Computed values

Formula & Space group & System & Theory & Remark & Result & experimental value \\
\hline
trigonal Ga$_3$AsSb$_2$ & P3m1 & +3% biaxial strain in the (0001) plane & r²SCAN & - & strain normal to the (0001) plane -1.309 % & - \\
monoclinic ordered In$_{0.25}$Ga$_{0.75}$P & Cm & +2.4% biaxial strain in the (100) plane & GGA-PBE & - & volume 23 Å³ per atom & - \\
cubic K$_2$TaNbO$_6$ & Fm$\bar{3}$m & - & GGA-PBEsol & doubtful: two programs disagree under PBEsol & lowest optical phonon at the zone centre (negative if imaginary) -116.2 cm⁻¹ & - \\
monoclinic ordered PdSe$_{1.5}$S$_{0.5}$ & P2$_1$ & - & rev-vdW-DF2 & doubtful & density of states within about 0.4 eV of the Fermi level 0.221 states/eV per atom & - \\
Ag5Ge2 & R-3m & +0.5% biaxial strain in the (10-10) plane & GGA-PBEsol & - & volume 18 Å³ per atom & - \\
rhombohedral Ti$_2$Si$_3$C$_5$ & R3m & +2.4% biaxial strain in the (0001) plane & PET-OMat-S (machine-learned potential) & - & energy relative to the unstrained cell 16.01 meV/atom; mean in-plane stress, positive in tension 8.818 GPa & - \\
orthorhombic HoCrB$_4$ & Pbam & - & GGA-PBE & - & formation energy -0.7 eV per atom & - \\
V3ReS8 & P-6m2 & at 1.5 GPa & PBE+D3(BJ) & - & lattice constant a 3.126 Å; lattice constant c 22.68 Å; density 5.153 g/cm³; mean distance to the nearest neighbour 2.347 Å; mean distance from the V site to its 6 nearest neighbours 2.334 Å & - \\
Al2AsBi & P-4m2 & on the lattice of Al2AsSb & r²SCAN & - & shear modulus (Hill average) 34.53 GPa; Young's modulus (Hill average) 88.86 GPa; elastic constant C11 124.5 GPa; elastic constant C12 30.68 GPa; elastic constant C13 53.79 GPa & - \\
trigonal ordered GaP$_{0.5}$As$_{0.5}$ & P3m1 & - & HSE06@PBE & - & calculated smallest direct gap 1.623 eV & GaP0.5As0.5 (alloy, F-43m): smallest direct gap 2.04 eV (polycrystal, 1e+17 carriers per cm³, 300 K, electroreflectance) \\
orthorhombic ordered W$_{0.5}$Mo$_{0.5}$O$_3$ & Cmcm & - & GGA-PBEsol & - & lattice constant a 7.510 Å; lattice constant b 7.945 Å; lattice constant c 7.468 Å; density 5.602 g/cm³; mean distance to the nearest neighbour 1.803 Å; longest distance from Mo to its first shell of neighbours 1.899 Å & - \\
rhombohedral NaLiClI & R3m & at 1 GPa & HSE06@PBE & - & calculated band gap 4.2 eV & - \\